Simulation summary

At the PET-MAD-S 1.6 (machine-learned potential) level, TaNbO5 [I4mm] shows a cell volume per atom of 18.8 Å³ per atom.

According to LDA, Rb2CdSeSO6 [R-3m, No. 166] (ordering with R-3m symmetry, 100% of pairs unlike) (remark: doubtful: it includes the strain energy of another functional's geometry) has an energy per atom referenced to the R3m atomic arrangement of 1.794 meV/atom.